Compound & Symmetry & Theory & Total magnetic moment per atom [μB/atom] \\
\hline
FeRhSn & F$\bar{4}$3m & DFT (r2SCAN) & 1.0 \\